Calculated properties

Formula, System, Functional, Remark, Result
dissociation of SiClN(C(CH3)(NCH3))(CH3)* into SiN(C(CH3)(NCH3))(CH3)* and Cl* on Si-terminated NiSi2(111), -, harmonic transition-state theory on rev-vdW-DF2, this method missed its lab check on barriers, "log10(k1/s⁻¹), forward step, T = 200 °C 6.2; log10(k1/s⁻¹), forward step, T = 300 °C 7.2; log10(k1/s⁻¹), forward step, T = 400 °C 7.9; 300 °C reverse rate constant per site at unit coverages, log10(k/s⁻¹) 6.6"
SiI2N(C(CH3)(NCH(CH3)2))(CH(CH3)2)* → SiIN(C(CH3)(NCH(CH3)2))(CH(CH3)2)* + I* on the Ni/Si-terminated NiSi(111) surface, -, harmonic transition-state theory on RPBE//rev-vdW-DF2, "the saddle has no imaginary mode on a rigid slab; close to its periodic image, so may depend on the cell's size", "log10(k1/s⁻¹), forward step, T = 200 °C 11.5; log10(k1/s⁻¹), forward step, T = 300 °C 11.7; log10(k1/s⁻¹), forward step, T = 400 °C 11.8"
reaction Ir(EtCp)(cod)* → Ir(cyclo[C(CHCH3)CHCHCHCH])(cod)* + H* on Ir(111) precovered with 1.2 (EtCp) per nm², "1.61 nm² cell, cod: 1,5-cyclooctadiene", harmonic transition-state theory on RPBE//rev-vdW-DF2, "the barrier may be too high, as the path starts above the reactants' lowest state; may be too fast, as any rise to the separated fragments isn't counted; the reactant is unbound in this method, so this means little", "log10(k1/s⁻¹), forward step, T = 200 °C 1.9; log10(k1/s⁻¹), forward step, T = 300 °C 3.7; log10(k1/s⁻¹), forward step, T = 400 °C 5.0"
CH3N(CH)CH2(ads) → CH3N(C)CH2(ads) + H(ads) on Ni-terminated δ-Ni2Si(100) (axes b < a < c), -, harmonic transition-state theory on optB88-vdW//rev-vdW-DF2, the same calculation in rev-vdW-DF2 missed its lab check on barriers, "log10(k1/s⁻¹), forward step, T = 200 °C 3.7; log10(k1/s⁻¹), forward step, T = 300 °C 5.3; log10(k1/s⁻¹), forward step, T = 400 °C 6.4; 300 °C reverse rate constant per site at unit coverages, log10(k/s⁻¹) 10.0"
Rh(CH2CHCH2)(CO)* fragmentation step giving Rh(CO)* + CH2CHCH2* on a RhAl(110) slab with an Al/Rh mixed termination, -, harmonic transition-state theory on optB88-vdW//rev-vdW-DF2, "the same calculation in rev-vdW-DF2 missed its lab check on barriers; close to its periodic image, so may depend on the cell's size", "log10(k1/s⁻¹), forward step, T = 200 °C 1.7; log10(k1/s⁻¹), forward step, T = 300 °C 3.6; log10(k1/s⁻¹), forward step, T = 400 °C 4.9; 300 °C reverse rate constant per site at unit coverages, log10(k/s⁻¹) 7.3"
dissociation of adsorbed CH3F into CH3* and F* on Al-terminated Al3Ti(110), -, harmonic transition-state theory on RPBE//rev-vdW-DF2, -, "log10(k1/s⁻¹), forward step, T = 200 °C 7.2; log10(k1/s⁻¹), forward step, T = 300 °C 8.2; log10(k1/s⁻¹), forward step, T = 400 °C 8.9; 300 °C reverse rate constant per site at unit coverages, log10(k/s⁻¹) -7.4; log10 of the reaction probability per gas-surface collision at 300 °C -7.2"
"surface reaction Ti(NH2)Cl3_ads → Ti(NH)Cl3_ads + H_ads on TiN(100), N/Ti termination", -, harmonic transition-state theory on RPBE//rev-vdW-DF2, -, "log10(k1/s⁻¹), forward step, T = 200 °C -1.3; log10(k1/s⁻¹), forward step, T = 300 °C 1.2; log10(k1/s⁻¹), forward step, T = 400 °C 2.9; 300 °C reverse rate constant per site at unit coverages, log10(k/s⁻¹) 6.6"
decomposition of surface-bound SiCl2SiCl3 to surface-bound SiCl3 and SiCl2 on silicon-terminated TaSi2(10-12), -, harmonic transition-state theory on r²SCAN+rVV10//rev-vdW-DF2, the same calculation in rev-vdW-DF2 missed its lab check on barriers, "log10(k1/s⁻¹), forward step, T = 200 °C 5.5; log10(k1/s⁻¹), forward step, T = 300 °C 6.7; log10(k1/s⁻¹), forward step, T = 400 °C 7.5; 300 °C reverse rate constant per site at unit coverages, log10(k/s⁻¹) 3.3"
the reaction Rh(CH2CHCHCH2)(Cp)* + O* → Rh(CH2CHCCH2)(Cp)* + OH* on Rh(111), -, harmonic transition-state theory on optB88-vdW//rev-vdW-DF2, the same calculation in rev-vdW-DF2 missed its lab check on barriers, "log10 of the forward rate coefficient in s⁻¹ per surface site at 200 °C, for unit coverages of the reactants -2.7; log10 of the forward rate coefficient in s⁻¹ per surface site at 300 °C, for unit coverages of the reactants -0.1; log10 of the forward rate coefficient in s⁻¹ per surface site at 400 °C, for unit coverages of the reactants 1.8; 300 °C reverse rate constant per site at unit coverages, log10(k/s⁻¹) -3.4"
bond scission of adsorbed POF3 that gives PF3* and O* on molybdenum (110), -, harmonic transition-state theory on rev-vdW-DF2, this method missed its lab check on barriers, "log10(k1/s⁻¹), forward step, T = 200 °C 12.1; log10(k1/s⁻¹), forward step, T = 300 °C 12.2; log10(k1/s⁻¹), forward step, T = 400 °C 12.2; 300 °C reverse rate constant per site at unit coverages, log10(k/s⁻¹) 0.7; log10 of the reaction probability per gas-surface collision at 300 °C 0.0"
c-[CCCH(O)CHCH]* → CCHCHCH(C)O* on Ru(10-11), -, harmonic transition-state theory on optB88-vdW//rev-vdW-DF2, the same calculation in rev-vdW-DF2 missed its lab check on barriers; the saddle has no imaginary mode on a rigid slab; DFT didn't follow the whole path, "log10(k1/s⁻¹), forward step, T = 200 °C 10.4; log10(k1/s⁻¹), forward step, T = 300 °C 11.0; log10(k1/s⁻¹), forward step, T = 400 °C 11.4; base-10 logarithm of the reverse reaction rate constant in s⁻¹ at 300 °C 3.5"
surface reaction cyclo[C(CH3)CH2CH2CH2CH2](ads) → cyclo[C(CH3)CH2CH2CH2CH](ads) + H(ads) on Al3Sc(111) with mixed Al/Sc termination, -, harmonic transition-state theory on rev-vdW-DF2, this method missed its lab check on barriers, "log10(k1/s⁻¹), forward step, T = 200 °C 8.9; log10(k1/s⁻¹), forward step, T = 300 °C 9.7; log10(k1/s⁻¹), forward step, T = 400 °C 10.3; 300 °C reverse rate constant per site at unit coverages, log10(k/s⁻¹) 6.7"
surface reaction CH3CH2CH* → CH3CH2C* + H* on the Si-terminated IrSi(011) surface (axes b < a < c), -, harmonic transition-state theory on r²SCAN+rVV10//rev-vdW-DF2, the same calculation in rev-vdW-DF2 missed its lab check on barriers, "log10(k1/s⁻¹), forward step, T = 200 °C 1.8; log10(k1/s⁻¹), forward step, T = 300 °C 3.9; log10(k1/s⁻¹), forward step, T = 400 °C 5.3; 300 °C reverse rate constant per site at unit coverages, log10(k/s⁻¹) 7.7"
the reaction Si3H8* → SiH3SiH2SiH2* + H* on Si-terminated tetragonal MoSi2(112) precovered with 16.9 Si per nm², 1.24 nm² cell, harmonic transition-state theory on RPBE//rev-vdW-DF2, "the surface itself rearranges; the layer rearranges into a lower form than its reference; the layer has a lower arrangement that the search missed; counts from the reactant's rearranged layer; the reactant is unbound in this method, so this means little", "log10(k1/s⁻¹), forward step, T = 200 °C 5.2; log10(k1/s⁻¹), forward step, T = 300 °C 6.3; log10(k1/s⁻¹), forward step, T = 400 °C 7.1"
elementary step CCNH2* + * → CNH2* + C* on Co(0001), -, harmonic transition-state theory on rev-vdW-DF2, this method missed its lab check on barriers, "log10(k1/s⁻¹), forward step, T = 200 °C 2.9; log10(k1/s⁻¹), forward step, T = 300 °C 4.6; log10(k1/s⁻¹), forward step, T = 400 °C 5.7; 300 °C reverse rate constant per site at unit coverages, log10(k/s⁻¹) 5.3"
the reaction WO2Cl2* + SiH3* → WO2Cl* + SiH3Cl* on Si-terminated tetragonal WSi2(112), -, harmonic transition-state theory on RPBE//rev-vdW-DF2, -, "log10 of the forward rate coefficient in s⁻¹ per surface site at 200 °C, for unit coverages of the reactants -0.8; log10 of the forward rate coefficient in s⁻¹ per surface site at 300 °C, for unit coverages of the reactants 1.5; log10 of the forward rate coefficient in s⁻¹ per surface site at 400 °C, for unit coverages of the reactants 3.0; 300 °C reverse rate constant per site at unit coverages, log10(k/s⁻¹) 2.8"